Calculated properties

Task: estimate the GGA-PBEsol result for hafnium mononitride (space group P6_3/mmc, #194) ([0001] axis strained uniaxially by +2.4%).
Answer: near-Fermi-level density of states (DOS, window half-width ≈ 0.2 eV) 0.278 states/eV per atom, strain energy Es 10.36 meV per atom and σ (uniaxial, tension positive) 11.91 GPa

Q: What does r²SCAN give for anti-NiAs-type niobium mononitride (+1.6% uniaxial deformation along [1-100], cell otherwise fixed)?
A: The near-Fermi-level density of states (DOS, window half-width ≈ 0.2 eV) is 0.308 states/eV per atom, the mean Fermi speed is 4.139 10⁵ m/s, the strain energy Es is 3.924 meV per atom and the σ (uniaxial, tension positive) is 7.160 GPa.

Task: estimate the revTPSS result for Cu3CoN (space group R3m, #160).
Answer: near-Fermi-level density of states (DOS, window half-width ≈ 0.2 eV) 0.685 states/eV per atom, spin polarization near the Fermi level -21.40 % and maximum local spin moment 0.685 μB

Task: estimate the GGA-PBEsol result for HfTi4N5 (space group Immm) (+3.6% shear strain between [010] and [001]).
Answer: near-Fermi-level density of states (DOS, window half-width ≈ 0.2 eV) 0.408 states/eV per atom